DFT results

Compound	Case	Method	Remark	Bader charge averaged over the cations in cation plane 1 [e]	Bader charge averaged over the cations in cation plane 2 [e]	Bader charge averaged over the cations in cation plane 3 [e]	Bader charge averaged over the cations in cation plane 4 [e]	Bader charge averaged over the cations in cation plane 5 [e]	Bader charge averaged over the cations in cation plane 6 [e]
short-circuited V/BaTiO3/V heterostructure (tetragonal P4mm film, all layers (001)-oriented)	16 cation planes thick, ending in TiO2 below and BaO above, bcc V strained to fit the film, abrupt single-domain model, polarized away from the top interface, reached by spontaneous reversal from the opposite polarity, planes counted from the interface that the polarization points away from	r2SCAN+rVV10	not checked against measurements; the electrode is strained by up to 5.9%	1.44	2.20	1.56	2.25	1.56	2.27